Relaxed structures from a DFT study of randomly placed Ge atoms on Al sites in Al3Sc (Pm-3m); 12.0 per 100 lattice sites, or 16% of the Al sites

They can include metastable forms, forms that only their symmetry keeps from distorting, and reference structures, such as a clean host or a free molecule. Many lattices were held, and may come from another functional. Learned potentials proposed many of the starting structures, and made any amorphous part.

A periodic cell (131 Al, 25 Ge and 52 Sc atoms), relaxed in PBEsol with the lattice free:
208
Lattice="0.0083 8.1482 -12.2675 0.0034 12.2112 8.1709 16.2693 0.0082 -0.0056" pbc="T T T"
Al 2.046 8.163 -10.259
Al 10.186 8.153 -10.268
Al 0.02 10.167 -10.256
Al 12.198 10.166 -10.26
Al 6.111 8.142 -10.224
Al 14.245 8.144 -10.213
Al 4.084 10.177 -10.234
Al 8.152 10.175 -10.227
Al 6.109 6.123 -8.184
Ge 10.184 6.072 -8.245
Al 14.24 6.119 -8.178
Ge 2.038 6.17 -8.237
Sc 4.048 8.148 -8.157
Sc 8.237 8.11 -8.15
Sc 16.271 8.164 -8.173
Al 2.011 10.178 -8.191
Al 6.154 10.161 -8.213
Al 10.186 10.22 -8.201
Ge 14.236 10.173 -8.179
Sc 4.069 12.179 -8.161
Sc 8.15 12.239 -8.177
Sc 12.25 12.193 -8.188
Sc 16.238 12.177 -8.178
Al 2.016 14.221 -8.159
Al 14.25 14.236 -8.161
Sc 12.154 8.147 -8.138
Ge 4.124 10.182 -6.188
Al 2.013 12.24 -6.152
Al 6.103 12.21 -6.172
Al 10.195 12.208 -6.155
Al 4.047 14.239 -6.169
Ge 8.124 14.206 -6.244
Al 12.223 14.273 -6.192
Al 6.076 16.3 -6.185
Ge 10.207 16.324 -6.219
Ge 2.036 4.044 -6.084
Al 6.092 4.087 -6.13
Al 14.25 4.085 -6.14
Al 8.128 6.083 -6.109
Al 12.239 6.086 -6.107
Al 4.101 6.161 -6.1
Al 16.225 6.159 -6.104
Al 2.01 8.138 -6.144
Al 6.153 8.145 -6.147
Al 14.224 8.144 -6.1
Ge 10.177 8.221 -6.094
Al 8.129 10.23 -6.133
Al 12.206 10.238 -6.098
Al 16.262 10.199 -6.13
Al 14.243 12.263 -6.087
Al 0.014 14.249 -6.131
Al 2.028 16.268 -6.143
Al 14.27 16.274 -6.14
Sc 8.185 16.163 -4.21
Sc 12.171 16.296 -4.154
Sc 8.179 4.045 -4.089
Sc 12.169 4.037 -4.094
Sc 0.035 4.08 -4.123
Sc 4.04 4.121 -4.087
Al 6.142 6.122 -4.1
Al 10.179 6.084 -4.071
Al 14.234 6.121 -4.08
Al 2.012 6.158 -4.094
Sc 0.03 8.232 -4.051
Sc 4.04 8.203 -4.112
Sc 8.184 8.151 -4.121
Sc 12.163 8.157 -4.114
Ge 2.049 10.206 -4.11
Al 6.15 10.16 -4.097
Al 14.189 10.205 -4.099
Al 10.157 10.253 -4.074
Sc 4.128 12.171 -4.089
Sc 8.071 12.341 -4.093
Al 2.078 14.225 -4.118
Ge 10.167 14.222 -4.053
Ge 6.057 14.297 -4.084
Al 14.243 14.279 -4.12
Sc 4.101 16.255 -4.105
Sc 16.25 16.286 -4.059
Al 2.052 18.281 -4.069
Al 6.117 18.308 -4.109
Al 10.143 18.324 -4.081
Sc 12.25 20.287 -4.138
Sc 8.141 20.356 -4.103
Sc 0.037 12.178 -4.017
Sc 12.165 12.319 -4.043
Ge 14.287 18.328 -4.037
Al 16.258 2.079 -2.055
Al 2.008 4.058 -2.078
Al 6.135 4.075 -2.051
Al 14.237 4.067 -2.068
Ge 4.13 6.122 -2.105
Al 16.242 6.128 -2.082
Al 6.129 8.159 -2.056
Al 8.141 10.159 -2.053
Al 2.074 16.275 -2.081
Al 10.154 16.288 -2.089
Al 4.107 18.33 -2.089
Al 8.115 18.305 -2.105
Al 12.223 18.312 -2.064
Al 8.118 2.042 -2.015
Al 12.221 2.022 -2.031
Al 4.092 2.087 -2.046
Al 10.176 4.089 -2.017
Al 8.135 6.112 -2.048
Al 12.21 6.118 -2.042
Al 2.034 8.143 -2.046
Al 10.179 8.147 -2.035
Al 14.201 8.147 -2.042
Al 4.087 10.132 -2.018
Al 12.197 10.193 -2.043
Ge 16.225 10.183 -1.999
Al 2.117 12.228 -2.039
Ge 6.101 12.168 -2.007
Al 10.121 12.222 -2.014
Al 14.204 12.214 -2.042
Ge 0.016 14.247 -2.042
Al 4.066 14.286 -2.018
Al 8.13 14.291 -1.995
Ge 12.253 14.27 -1.999
Al 6.107 16.309 -2.028
Al 14.254 16.313 -2.016
Al 16.272 18.335 -2.046
Sc 0.019 12.215 -0.063
Al 6.09 2.041 0.006
Al 10.178 2.027 -0.015
Al 14.244 2.029 0.01
Al 2.043 2.071 0.004
Sc 0.026 4.084 -0.01
Sc 4.036 4.143 -0.04
Sc 8.14 4.073 0
Sc 12.207 4.064 -0.012
Ge 1.983 6.058 -0.002
Al 6.126 6.106 0.011
Al 10.183 6.118 0
Al 14.248 6.083 -0.039
Sc 3.978 8.046 0.001
Sc 0.06 8.137 0.026
Sc 8.134 8.137 0.002
Al 6.085 10.126 0.016
Al 2.071 10.203 -0.001
Al 10.123 10.186 -0.019
Al 14.243 10.203 -0.002
Sc 4.106 12.212 -0.032
Sc 8.086 12.222 -0.031
Sc 12.193 12.226 0
Al 2.071 14.219 0.009
Al 10.146 14.249 0.01
Al 6.083 14.31 0.005
Al 14.262 14.268 0.029
Sc 0.103 16.297 0.011
Sc 3.985 16.344 0.047
Sc 8.167 16.321 -0.012
Sc 12.185 16.284 -0.039
Sc 12.239 8.189 0.071
Al 6.098 4.052 2.034
Al 10.179 4.075 2.035
Al 14.239 4.09 2.001
Al 8.143 6.104 2.038
Al 12.212 6.084 2.036
Al 6.089 8.139 2.037
Al 10.152 8.136 2.048
Ge 14.313 8.059 1.976
Al 0.016 10.242 2.011
Al 4.088 10.205 2.041
Al 8.125 10.18 2.038
Ge 12.109 10.247 1.981
Al 2.051 12.211 2.041
Al 6.096 12.212 2.047
Al 10.13 12.232 2.005
Al 14.272 12.249 2.011
Al 4.092 14.229 2.05
Al 12.229 14.246 2.016
Al 16.273 14.225 2.03
Al 8.098 14.264 2.002
Al 10.182 16.279 2.026
Al 2.033 4.037 2.076
Al 0.006 6.036 2.072
Al 4.067 6.065 2.073
Ge 2.022 8.184 2.098
Sc 16.231 8.183 4.023
Sc 12.314 8.307 4.015
Al 6.067 6.1 4.056
Al 10.231 6.105 4.052
Sc 4.033 8.133 4.051
Sc 8.16 8.108 4.125
Al 2.043 10.175 4.085
Al 6.102 10.18 4.072
Al 10.111 10.211 4.065
Ge 14.34 10.249 4.101
Sc 12.22 12.149 4.068
Sc 0.033 12.199 4.121
Sc 4.044 12.224 4.126
Sc 8.158 12.258 4.076
Ge 10.188 14.238 4.08
Al 2.046 14.253 4.074
Al 6.101 14.263 4.081
Al 14.244 14.251 4.062
Al 0.03 10.144 6.14
Al 4.079 10.14 6.12
Al 8.113 10.196 6.116
Ge 12.162 10.212 6.103
Ge 2.043 12.235 6.132
Al 6.1 12.209 6.123
Al 10.149 12.207 6.138
Al 14.28 12.244 6.122
Sc 0.029 12.185 8.139
Sc 4.039 12.212 8.126

A periodic cell (131 Al, 25 Ge and 52 Sc atoms), relaxed in PBEsol with the lattice free:
208
Lattice="-12.2527 -8.1697 -4.0397 -8.1784 4.0573 12.2042 -4.0606 12.2511 -8.1435" pbc="T T T"
Ge -14.243 4.064 -10.21
Al -12.227 6.141 -10.117
Sc -12.319 4.043 -8.154
Sc -16.217 4.055 -8.178
Al -6.094 10.209 -8.158
Ge -14.281 1.981 -8.083
Al -14.246 6.134 -8.064
Al -10.212 6.115 -8.106
Sc -12.26 8.206 -8.121
Sc -8.154 8.164 -8.135
Al -4.086 10.161 -6.151
Ge -12.233 -2.059 -6.065
Al -14.317 -0.014 -6.056
Al -10.172 0.021 -6.091
Al -16.329 2.07 -6.054
Al -8.162 2.051 -6.101
Al -18.341 4.073 -6.092
Al -10.221 4.087 -6.088
Al -16.327 6.105 -6.097
Al -12.219 6.14 -6.054
Al -8.17 6.115 -6.091
Al -10.167 8.135 -6.103
Al -14.308 8.154 -6.089
Al -6.106 8.156 -6.103
Al -8.104 10.175 -6.13
Al -6.112 12.217 -6.086
Al -12.234 2.049 -6.044
Al -14.265 4.105 -6.037
Al -10.183 -2.025 -4.051
Sc -16.37 -0.016 -4.077
Sc -12.25 -0.036 -4.086
Al -14.295 1.996 -4.057
Al -10.232 2.043 -4.074
Al -6.112 2.04 -4.078
Sc -4.066 4.057 -4.117
Al -18.374 6.112 -4.059
Al -10.161 6.095 -4.081
Al -6.106 6.09 -4.083
Al -14.287 6.172 -4.081
Sc -16.338 8.149 -4.057
Ge -10.066 10.178 -4.079
Al -6.08 10.232 -4.09
Sc -8.186 12.213 -4.112
Sc -12.257 -8.106 -3.982
Al -14.308 -2.033 -4.031
Sc -8.154 0.038 -4.032
Al -18.357 2.061 -4.021
Sc -8.157 4.045 -4.033
Sc -16.291 4.078 -4.011
Sc -12.284 4.11 -3.965
Sc -8.139 8.17 -4.002
Sc -4.07 8.184 -4.041
Sc -12.312 -4.165 -3.921
Sc -12.109 8.261 -3.943
Ge -8.095 2.025 -2.059
Al -4.095 2.029 -2.089
Al -2.044 4.089 -2.055
Al -18.396 8.136 -2.06
Ge -12.28 -6.188 -1.959
Al -6.139 -4.059 -1.982
Ge -10.182 -4.005 -2.009
Al -16.357 -2.018 -1.989
Al -12.251 -1.971 -2.022
Al -8.147 -1.986 -2.007
Al -18.348 0.004 -2.009
Al -14.303 -0.002 -2.013
Al -10.213 -0.018 -2.042
Al -6.068 -0.015 -2.034
Al -16.339 2.001 -1.999
Al -12.25 2 -2.045
Ge -14.338 4.025 -2.004
Al -18.365 4.077 -2.007
Al -10.199 4.063 -2.037
Al -6.062 4.091 -2.03
Al -8.137 6.033 -2.013
Al -20.414 6.125 -2.029
Al -16.346 6.142 -2.012
Ge -12.256 6.131 -2.023
Al -4.05 6.079 -2.042
Ge -10.074 8.104 -1.986
Ge -6.104 8.142 -2.039
Al -14.345 8.157 -2.019
Al -16.321 10.19 -2.045
Ge -12.362 10.231 -1.982
Al -8.093 10.242 -2.016
Al -10.163 12.252 -2.021
Al -8.129 14.236 -2.048
Ge -14.351 -3.998 -1.944
Sc -12.266 -4.125 -0.093
Ge -2.074 1.983 -0.122
Sc -12.256 4.068 -0.054
Sc -12.185 8.183 -0.084
Al -14.262 -2.013 0.021
Al -10.243 -2.003 0.013
Al -6.102 -2.046 0.001
Sc -12.219 0.035 0.024
Sc -4.07 0.024 0.016
Sc -8.154 0.05 0.049
Al -18.37 2.033 0.025
Al -14.296 2.01 0.034
Al -6.075 2.074 -0.001
Sc -8.193 4.001 0.006
Sc -3.994 4.043 0.04
Sc -20.414 4.064 0.02
Sc -16.302 4.114 0.021
Al -22.464 6.081 -0.009
Al -18.41 6.115 -0.003
Al -14.273 6.148 0.021
Al -10.188 6.065 0.035
Al -6.086 6.056 0.012
Sc -16.382 8.147 0.049
Sc -8.122 8.112 -0.019
Sc -20.412 8.181 0.038
Ge -18.382 10.187 -0.005
Al -14.364 10.18 0.008
Al -10.125 10.195 -0.006
Sc -12.24 12.147 0.002
Sc -8.15 12.232 0
Al -10.208 14.237 0.012
Al -14.317 -6.172 0.06
Sc -16.357 -4.051 0.102
Sc -16.34 -0.027 0.063
Ge -10.244 2.037 0.075
Al -14.261 -4.117 2.04
Al -12.261 -2.065 2.033
Ge -8.269 -2.112 2.007
Ge -6.078 0.076 1.986
Al -22.469 4.048 2.026
Al -14.241 4.063 2.048
Al -20.4 6.066 2.027
Ge -16.334 6.105 2.041
Al -12.243 6.118 2.022
Ge -8.152 6.094 2.025
Al -10.198 8.146 2.011
Al -14.275 8.153 2.022
Ge -12.25 10.172 2.018
Al -8.152 10.186 2.031
Al -14.325 12.239 2.027
Al -10.167 12.245 2.028
Al -12.241 14.271 2.018
Ge -16.29 -2.004 2.057
Al -18.41 0.017 2.065
Al -14.261 0.018 2.057
Al -10.229 -0.022 2.082
Al -20.417 2.027 2.06
Al -16.327 2.046 2.053
Al -12.253 2.052 2.096
Al -8.164 2.053 2.095
Al -4.062 2.054 2.074
Al -18.405 4.043 2.056
Al -6.095 4.044 2.055
Al -10.238 4.062 2.087
Al -18.417 8.14 2.082
Al -16.338 10.179 2.078
Sc -16.394 -4.06 3.994
Sc -8.072 -0.177 4.013
Sc -16.341 4.105 4.047
Al -10.208 6.138 4.05
Sc -16.343 8.107 4.041
Sc -8.162 8.121 4.037
Sc -12.247 12.183 4.015
Al -14.28 -2.059 4.098
Al -10.283 -2.07 4.079
Al -18.423 -2.029 4.115
Sc -20.421 0.019 4.128
Sc -16.343 -0.041 4.058
Sc -12.27 -0.019 4.082
Al -18.35 2.033 4.088
Al -14.301 2.043 4.082
Al -10.188 1.969 4.067
Al -6.129 2.017 4.076
Sc -20.458 4.058 4.122
Sc -8.164 4.095 4.105
Al -18.426 6.102 4.106
Al -14.287 6.112 4.061
Al -6.124 6.134 4.067
Sc -12.249 8.162 4.056
Al -14.325 10.18 4.085
Al -10.171 10.183 4.078
Sc -12.21 4.109 4.164
Al -18.399 -4.111 6.114
Al -20.406 -2.068 6.112
Al -16.371 -2.064 6.086
Al -14.326 0 6.089
Al -10.254 -0.014 6.104
Al -8.172 1.906 6.085
Al -16.355 2.021 6.123
Al -12.284 1.98 6.109
Al -14.337 4.037 6.105
Ge -10.151 3.977 6.094
Ge -6.188 3.985 6.096
Ge -12.284 6.164 6.085
Al -8.173 6.164 6.105
Al -14.33 8.156 6.093
Al -10.179 8.171 6.093
Al -12.25 10.192 6.09
Al -18.377 -0.027 6.154
Sc -12.207 4.089 8.034
Al -18.37 -2.06 8.13
Al -10.215 1.959 8.134
Sc -8.177 4.053 8.063
Al -10.238 10.192 8.106
Sc -16.35 -0.052 8.192
Sc -12.322 -0.058 8.153
Al -14.308 2.023 8.154
Al -10.176 6.127 8.17
Al -10.209 4.025 10.116
Al -12.263 2.028 10.16

A periodic cell (131 Al, 25 Ge and 52 Sc atoms), relaxed in PBEsol with the lattice free:
208
Lattice="-4.078 12.2385 0.0063 0.0051 -0.0067 -16.3235 -16.2751 -4.0671 0.0034" pbc="T T T"
Al -10.14 2.081 -16.318
Sc -16.318 4.075 -16.283
Sc -12.165 4.091 -16.278
Sc -8.135 4.149 -16.307
Sc -4.028 4.153 -16.278
Al -18.323 6.124 -16.313
Ge -6.101 6.121 -16.292
Sc -8.162 8.116 -16.309
Sc -12.16 8.15 -16.274
Al -6.146 10.178 -16.298
Sc -16.365 0.011 -16.232
Sc -16.223 8.125 -16.237
Ge -16.211 -2.078 -14.3
Al -12.22 -1.999 -14.294
Al -8.131 -2.016 -14.263
Al -14.245 0.011 -14.295
Al -10.138 -0.019 -14.291
Al -6.11 0.023 -14.264
Al -2.059 -0.026 -14.3
Ge -12.224 2.042 -14.285
Al -8.133 2.037 -14.29
Al -4.083 2.011 -14.29
Al -14.255 4.078 -14.274
Al -6.099 4.052 -14.253
Ge -16.31 6.071 -14.274
Al -18.305 8.169 -14.289
Ge -14.177 8.213 -14.274
Al -8.135 10.18 -14.251
Al -4.075 10.185 -14.288
Al -16.258 2.08 -14.244
Al -18.364 4.087 -14.243
Al -10.137 4.075 -14.248
Ge -2.087 4.09 -14.238
Al -12.208 6.092 -14.241
Al -8.122 6.138 -14.186
Al -4.097 6.153 -14.203
Al -10.156 8.148 -14.203
Al -6.118 8.181 -14.229
Sc -16.26 -4.035 -12.289
Sc -16.31 -0.03 -12.317
Sc -12.208 0.034 -12.274
Sc -12.216 4.028 -12.266
Sc -4.042 4.059 -12.258
Sc -16.226 8.13 -12.322
Al -10.202 10.223 -12.268
Al -6.077 10.223 -12.277
Al -14.185 -2.036 -12.22
Al -10.176 -2.003 -12.22
Sc -8.142 0.002 -12.243
Sc -4.068 -0.013 -12.236
Al -14.289 2.03 -12.208
Al -10.151 2.028 -12.226
Al -6.105 2.036 -12.238
Al -2.052 2.008 -12.228
Sc -16.32 4.112 -12.223
Sc -8.137 4.056 -12.234
Al -14.215 6.084 -12.207
Al -10.176 6.073 -12.239
Al -6.1 6.08 -12.24
Al -2.038 6.118 -12.222
Al -18.338 6.165 -12.239
Sc -12.208 8.154 -12.235
Sc -4.068 8.163 -12.165
Sc -8.142 8.193 -12.119
Al -2.01 0.015 -10.261
Ge -8.139 10.313 -10.29
Al -16.238 -2.026 -10.248
Al -12.195 -2.037 -10.202
Al -8.152 -2.014 -10.232
Al -14.242 -0.007 -10.198
Al -10.186 0.004 -10.185
Al -6.121 0.022 -10.22
Al -16.271 1.999 -10.197
Al -12.22 2.02 -10.19
Al -8.143 2.029 -10.193
Al -4.082 2.028 -10.229
Ge -18.321 4.073 -10.189
Al -14.26 4.069 -10.201
Al -10.183 4.07 -10.196
Al -6.087 4.061 -10.193
Al -2.017 4.078 -10.229
Al -8.132 6.041 -10.198
Al -4.07 6.027 -10.185
Al -12.23 6.072 -10.204
Al -16.262 6.171 -10.206
Ge -6.059 8.045 -10.24
Ge -10.218 8.061 -10.247
Al -18.297 8.176 -10.209
Al -14.238 8.166 -10.205
Al -4.068 10.273 -10.221
Sc -8.137 8.337 -8.336
Al -14.265 -2.07 -8.189
Al -10.128 -2.04 -8.181
Sc -4.039 -0.032 -8.166
Sc -0.055 0.012 -8.16
Al -10.186 2.022 -8.152
Al -6.119 2.016 -8.173
Ge -1.995 2.018 -8.211
Al -14.261 2.065 -8.184
Sc -16.328 4.098 -8.202
Sc -12.214 4.072 -8.161
Sc -8.138 4.066 -8.162
Al -14.236 6.132 -8.169
Al -10.152 6.102 -8.155
Al -6.109 6.101 -8.155
Sc -12.119 8.195 -8.205
Sc -4.122 8.207 -8.234
Sc -16.275 -0.038 -8.127
Sc -12.247 -0.039 -8.069
Sc -8.108 -0.028 -8.15
Sc -4.025 3.976 -8.128
Al -2.046 6.079 -8.148
Al -18.331 6.176 -8.144
Sc -16.273 8.193 -8.126
Ge -10.2 10.251 -8.041
Ge -6.078 10.262 -8.04
Al -16.293 2.093 -6.155
Al -18.344 4.102 -6.16
Al -14.261 4.076 -6.155
Al -6.125 4.104 -6.178
Al -16.298 6.124 -6.153
Al -12.176 6.13 -6.166
Al -4.074 6.122 -6.201
Al -8.149 6.154 -6.189
Al -14.192 8.153 -6.159
Al -16.271 -2.058 -6.075
Ge -12.162 -2.083 -6.111
Al -10.14 0.014 -6.105
Al -6.133 -0.005 -6.098
Ge -14.288 0.065 -6.107
Al -8.155 2.044 -6.132
Ge -4.063 2.032 -6.117
Al -12.194 2.074 -6.11
Al -10.167 4.086 -6.121
Al -2.016 4.087 -6.109
Al -18.344 8.155 -6.103
Al -10.151 8.166 -6.097
Al -6.116 8.156 -6.143
Al -12.224 10.196 -6.063
Al -4.061 10.192 -6.071
Al -2.019 -0.005 -6.045
Al -8.152 10.217 -6.044
Al -10.144 -2.065 -4.057
Sc -16.283 0.049 -4.107
Sc -12.214 -0.032 -4.126
Sc -4.117 0.094 -4.097
Al -14.25 2.084 -4.062
Al -10.189 2.08 -4.091
Sc -16.287 4.102 -4.089
Sc -12.245 4.122 -4.089
Sc -8.082 4.089 -4.083
Sc -4.108 4.073 -4.111
Al -18.279 6.129 -4.083
Ge -14.249 6.12 -4.06
Al -10.166 6.117 -4.092
Ge -6.088 6.107 -4.112
Ge -2.053 6.118 -4.097
Sc -12.24 8.122 -4.069
Sc -8.099 8.121 -4.078
Sc -4.073 8.126 -4.05
Sc -16.236 8.152 -4.101
Al -10.187 10.207 -4.072
Al -6.135 10.199 -4.095
Al -14.257 -2.058 -4.032
Sc -8.156 0.039 -4.023
Ge -6.154 2.064 -4.016
Al -2.009 2.057 -4.034
Sc -4.073 12.211 -4.018
Al -10.176 4.059 -2.072
Al -8.156 6.119 -2.07
Al -4.074 6.114 -2.058
Al -10.169 8.173 -2.098
Al -8.136 10.204 -2.067
Al -12.211 -2.057 -2.037
Al -16.27 -2.01 -2.011
Al -14.249 0.006 -2.035
Ge -10.194 0.018 -2.045
Al -6.116 0.002 -2.028
Al -2.075 0.019 -2.035
Al -16.258 2.046 -2.042
Al -12.231 2.078 -2.041
Al -8.145 2.089 -1.999
Al -4.063 2.062 -1.992
Al -18.292 4.107 -2.046
Al -14.251 4.077 -1.998
Al -6.092 4.073 -1.986
Al -2.038 4.056 -2.044
Al -16.287 6.129 -1.993
Al -12.202 6.121 -2.026
Al -18.271 8.186 -2.011
Al -14.236 8.176 -1.988
Al -6.135 8.18 -2.031
Al -12.204 10.167 -2.046
Ge -4.083 10.21 -2.027
Ge -18.325 2.101 -0.054
Al -14.199 -2.024 -0.032
Al -10.16 -2.029 -0.009
Sc -8.146 -0.018 -0.033
Sc -4.107 -0.035 0.002
Sc -12.174 0.052 -0.001
Al -14.285 2.042 -0.018
Al -2.069 2.01 -0.024
Al -6.11 2.052 -0.001
Al -14.209 6.095 -0.018
Ge -10.159 6.14 0.004
Sc -4.096 8.136 -0.028
Ge -10.178 10.187 0.007
Sc -4.083 12.235 0.006
